DFT results

At the r2SCAN+rVV10 level, the reaction O-H* + Hf(MeCp)2Me(OMe) → O-Hf(MeCp)2Me* + MeOH (Hf(MeCp)2Me(OMe) = methoxo(methyl)bis(methylcyclopentadienyl)hafnium) on OH- and NH-terminated β-Si3N4(0001) (6.0 OH/nm², 6.0 NH/nm²) (1.50 nm² of surface per supercell) (remark: not checked against measurements; the slab has a lower form) shows a ΔEr for forming the adsorbed products from the non-interacting reactants of -0.64 eV, a net reaction energy with reactants and products at infinite separation of -0.45 eV, an energy of the separated products relative to the separated reactants, with surface annealing of -0.57 eV and an energy cost of desorbing the volatile by-product of 0.19 eV.
According to transition-state theory on r2SCAN+rVV10, PH3 adsorbed on a-HfO2 slab with 6.7 surface OH per nm² (cell footprint 1.19 nm², gas pressure set to 10 Pa) (remark: not checked against measurements; one patch of a glass that a learned potential made) has a log₁₀ of the equilibrium fractional surface coverage of the undissociated molecule at 250 °C, reactions excluded of -5.8.
According to PBEsol, H at the Σ5 (210)[001] symmetric tilt grain boundary in bcc Mo (one solute atom per 0.89 nm²) (remark: the same calculation in r2SCAN missed its lab check) has an E_seg at the most stable segregation site, relative to an interstitial site in bulk Mo (negative if bound) of -0.93 eV.
According to RPBE-D3//r2SCAN+rVV10, CoCp2 adsorbed on Si(100)-(2×1), with one OH and one H on each dimer, and every OH on the same side of the row (coverage 0.85 × 10¹⁴ cm⁻², molecular state) (remark: not checked against measurements; the gap nearly closes, so it's sensitive to the cell and method) has an electronic adsorption energy ΔE_ads, exothermic negative of -0.59 eV.